We ran harmonic transition-state theory on rev-vdW-DF2 on MoOCl₄* dissociation to MoOCl₃* + Cl* on C₂H₅/Mo(110) with 3.6 C₂H₅ species/nm² (slab cell with a surface area of 1.12 nm²) (remark: this method missed its lab check on clean surfaces' barriers; the layer rearranges into a higher form than its reference, and a lower one may exist; may be too fast, as any rise to the separated fragments isn't counted) and found that its log10 of the reactive uptake coefficient at 300 °C, excluding site blocking by the layer is 0.0. We ran harmonic transition-state theory on RPBE//rev-vdW-DF2 on the reaction Ru(PhEt)(chd)* → Ru(cyclo[CH2CHCHCHCHCH])(PhEt)* + H* on Ru(0001) precovered with 10.1 H per nm² (1.59 nm² cell, PhEt: ethylbenzene, chd: 1,3-cyclohexadiene) (remark: the search may have missed a lower arrangement of the layer; any barrier to entering the layer is left out; may be too fast, as any rise to the separated fragments isn't counted) and found that its log10 of the reactive uptake coefficient at 300 °C, excluding site blocking by the layer is -17.1. We ran harmonic transition-state theory on rev-vdW-DF2 on HCOOH* dissociation to HCOO* + H* on CH₃C/Rh(111) with 4.0 CH₃C species/nm² (slab cell with a surface area of 1.01 nm²) (remark: this method missed its lab check on clean surfaces' barriers; any barrier to entering the layer is left out) and found that its log10 of the reactive uptake coefficient at 300 °C, excluding site blocking by the layer is 0.0.